Computed values

Within PBE0-D3(BJ), the gas-phase reaction Sn(iPr-fmd)2 → Sn(iPr-fmd) + iPr-fmd (iPr-fmd: N,N'-diisopropylformamidinato) is found to have a shortest Sn-N bond to the ligand that leaves, measured in the reactant before dissociation of 2.188 angstrom, a d<sub>max</sub>(Sn-N) to the leaving ligand in the reactant of 2.451 angstrom, a total Mayer-Wiberg bond order to the leaving ligand of 0.92, a total Bader charge of the departing ligand in the reactant complex of -0.62 e and an electronic dissociation energy to unrelaxed fragments of 340 kJ mol⁻¹.